Pt3Ga (I4/mcm) | r2SCAN | length of lattice vector a: 5.497 Å | lattice parameter c: 7.928 Å | mass per unit volume: 18.16 g/cm^3 | average distance from each atom to its closest neighbor: 2.600 Å | smallest interatomic separation: 2.550 Å; vs expt.: a = 5.492, c = 7.81 Å (γ1', SiU3 type)
Co<sub>2</sub>PdNi (P-6m2), Ga<sub>Ni</sub> defect, with 25% gallium | PBEsol | length of lattice vector a: 2.597 Å | lattice parameter c: 16.25 Å | average distance from the dopant site to its 12 nearest neighbors: 2.580 Å | change in average atomic volume: 1.971 %